Calculated properties

With TASK on r2SCAN+rVV10 geometries, we obtain for a short-circuited capacitor of tetragonal P4mm PbZr0.5Ti0.5O3(001) with O-terminated RuO2(101) electrodes (11 cation planes thick, ending in PbO, ordered alloy, rutile RuO2 strained to fit the film, single domain) (remark: not checked against measurements; the electrode is strained by up to 5.5%; an interface reacted) an internal electric field along the film normal (positive along the polarization) of -5.0 MV/cm.